Simulation summary

At the r2SCAN+rVV10 level, perovskite SrHfO$_3$ with 1 La and 1 Na both substituting for Sr per 8 formula units (lowest arrangement found, stress-free, space group Pm, pseudocubic axes a ≤ b ≤ c) (remark: not checked against measurements; includes local shifts around the defects) shows a mean Hf polar displacement ⟨u$_a$⟩ of 0.000 Å, a mean Hf polar displacement ⟨u$_b$⟩ of 0.018 Å, a mean Hf polar displacement along the c axis of 0.008 Å and an ionic polarization P$_{ion}$ (nominal charges) of 4.5 μC/cm2.